First-principles data

Within RPBE, Cu at the Σ19 symmetric tilt GB with boundary plane (116) and tilt axis [1-10] in bcc Mo (1.63 solute atoms/nm²) (remark: the same calculation in r2SCAN missed its lab check) is found to have a segregation energy at the most stable site, relative to the most stable site in bulk Mo (negative = bound) of -1.16 eV.